Simulation summary

Q: What does hybrid DFT (HSE06) give for a Nb_U center in Ba2CaUO6 (#12)?
A: The transition level above valence band (+1/-1) is 1.08 eV and the transition level below conduction band (+1/-1) is 3.03 eV.

Q: What does r2SCAN with HSE06 band edges give for S vacancy in Ag2BiSbS4 (Imma) (site 8h at 0 0.0 0.75) (remark: further charges may be stable; By its imaginary polar vibration the perfect crystal would distort at 0 K, and these numbers are for the undistorted form)?
A: The transition level above valence band (+2/0) is 0.41 eV and the transition level below conduction band (+2/0) is 0.60 eV.

Q: What does DFT (r2SCAN) give for Hf on Ga's site next to S on O's site in beta-Ga2O3 (C2/m) (remark: Hf_Ga–S_O(+5) may not be converged; the host may rearrange around Hf_Ga–S_O(+5))?
A: The transition level above valence band (+5/+3) is 0.01 eV.

Q: What does hybrid DFT (HSE06) give for the Mg_Hf-Sr_Hf complex in ordered Hf0.5Zr0.5O2 (#7) (ordered alloy phase) (remark: the host may rearrange around Mg_Hf–Sr_Hf(+1))?
A: The transition level above valence band (+1/0) is 0.79 eV and the transition level below conduction band (+1/0) is 4.79 eV.

Task: estimate the r2SCAN with HSE06 band edges result for a Zn_i center in spinel ZnGa2O4 (#227) (remark: further charges may be stable).
Answer: transition level above valence band (+2/+1) 4.27 eV, transition level below conduction band (+2/+1) 0.13 eV, transition level above valence band (+1/0) 4.37 eV and transition level below conduction band (+1/0) 0.03 eV

Task: estimate the r2SCAN with HSE06 band edges result for an O_F center in 4M-YSeF (crystallographic site 2e, x/a = 0.55, y/b = 0.25, z/c = 0.04).
Answer: transition level above valence band (0/-1) 0.04 eV and transition level below conduction band (0/-1) 3.01 eV

Q: What does r2SCAN with HSE06 band edges give for Si on Zn's site in Zn2SiO4 (I-42d) (remark: further charges may be stable)?
A: The transition level above valence band (+2/+1) is 4.50 eV, the transition level below conduction band (+2/+1) is 0.24 eV, the transition level above valence band (+1/0) is 4.57 eV and the transition level below conduction band (+1/0) is 0.17 eV.

Q: What does r2SCAN with HSE06 band edges give for a H_i center in double perovskite Ba2CaTeO6?
A: The transition level above valence band (+1/-1) is 3.95 eV and the transition level below conduction band (+1/-1) is 1.27 eV.

Q: What does hybrid DFT (HSE06) give for a Fe_Si center in sinoite (Si2ON2)?
A: The transition level above valence band (+1/0) is 0.05 eV, the transition level below conduction band (+1/0) is 6.54 eV, the transition level above valence band (0/-1) is 1.05 eV, the transition level below conduction band (0/-1) is 5.54 eV, the transition level above valence band (-1/-2) is 4.63 eV and the transition level below conduction band (-1/-2) is 1.95 eV.

Q: What does hybrid DFT (HSE06) give for a W_Ta center in natrotantite (Na2Ta4O11) (6b site (0, 0, 0))?
A: The transition level above valence band (+1/0) is 3.82 eV, the transition level below conduction band (+1/0) is 1.19 eV, the transition level above valence band (0/-1) is 4.22 eV, the transition level below conduction band (0/-1) is 0.79 eV, the transition level above valence band (-1/-2) is 4.58 eV and the transition level below conduction band (-1/-2) is 0.43 eV.

Task: estimate the hybrid DFT (HSE06) result for a vacancy of O next to a vacancy of O in wurtzite BeO (P63mc).
Answer: transition level above valence band (+2/+1) 4.01 eV, transition level below conduction band (+2/+1) 5.57 eV, transition level above valence band (+1/0) 4.15 eV, transition level below conduction band (+1/0) 5.42 eV, transition level above valence band (0/-1) 7.80 eV and transition level below conduction band (0/-1) 1.78 eV

Task: estimate the PBE0 result for the N_O-P_Si complex in zircon (ZrSiO4) (remark: the host may rearrange around N_O–P_Si(+3)).
Answer: transition level above valence band (+3/+2) 0.97 eV

Q: What does hybrid DFT (HSE06) give for a Si_As center in CaHAsO4·H2O (#60)?
A: The transition level above valence band (0/-1) is 1.45 eV and the transition level below conduction band (0/-1) is 4.83 eV.

Task: estimate the r2SCAN with HSE06 band edges result for a Co_i center in ceria (CeO2) (#225) (remark: further charges may be stable).
Answer: transition level above valence band (+4/+3) 0.59 eV, transition level below conduction band (+4/+3) 2.92 eV, transition level above valence band (+3/+2) 0.74 eV and transition level below conduction band (+3/+2) 2.77 eV

Q: What does r2SCAN with HSE06 band edges give for a V_B center in Al4B6O15 (#146) (9b site (0.18, 0.04, 0.31))?
A: The transition level above valence band (-1/-2) is 3.57 eV, the transition level below conduction band (-1/-2) is 4.19 eV, the transition level above valence band (-2/-3) is 4.54 eV and the transition level below conduction band (-2/-3) is 3.23 eV.

Q: What does r2SCAN with HSE06 band edges give for an Al_Zr center in cubic ZrOS (remark: further charges may be stable)?
A: The transition level above valence band (0/-1) is 0.74 eV and the transition level below conduction band (0/-1) is 2.80 eV.